We ran r2SCAN+rVV10 with HSE06 band edges on B1 NdSb(100)/cubic antiperovskite Sr<sub>3</sub>BiN(100) (remark: this method failed a lab check: a barrier's change between two metals on one substrate; 4f levels left out) and found that its n-type barrier height is 0.524 eV. When Cd(0001) on CaO(110) (rock salt structure) is calculated with r2SCAN+rVV10 with HSE06 band edges, the n-type barrier height is 1.95 eV. We ran r2SCAN+rVV10 with HSE06 band edges on P63/mmc Mo2GaC(0001) on P42/mnm SnO2(100) (remark: this method failed a lab check: a barrier's change between two metals on one substrate) and found that its n-type barrier height is -0.309 eV and its p-type barrier height is 3.16 eV. We ran r2SCAN+rVV10 with HSE06 band edges on P-3m1 TiSe2(0001) on Fm-3m AgCl(110) (remark: this method failed a lab check: a barrier's change between two metals on one substrate) and found that its n-type barrier height is 1.60 eV and its p-type barrier height is 0.755 eV.